Computed values

Calculations on a phosphorus dopant on a silicon site complexed with interstitial fluorine in 4H-SiC (4H polytype, charge +1, spin 1/2, on the quasi-cubic site of Si, about C1 symmetry, nucleus: P with 4 C at 1.77 to 1.84 Å, part of the defect, 1.77 Å from the atom with the most spin) with HSE06 (remark: this charge is never the stable one) yield a net spin on the atom (in its Voronoi cell) of 0.010 electrons, a net s spin on the atom (in its PAW sphere) of -0.002 electrons, a net p spin on the atom (in its PAW sphere) of -0.013 electrons and a net d spin on the atom (in its PAW sphere) of 0.017 electrons.